single Mo adatom on the Ru_0.75Co_0.25 top layer of Ru(0001) by transition-state theory on r2SCAN+rVV10 with PBEsol's prefactor (remark: not checked against measurements; the added element's arrangement is assumed) -> single-path hopping rate in the most favourable direction at 25 °C 6.7 s⁻¹, single-path hopping rate in the most favourable direction at 100 °C 1500 s⁻¹, single-path hopping rate in the most favourable direction at 250 °C 680000 s⁻¹, single-path hopping rate in the most favourable direction at 400 °C 2e+07 s⁻¹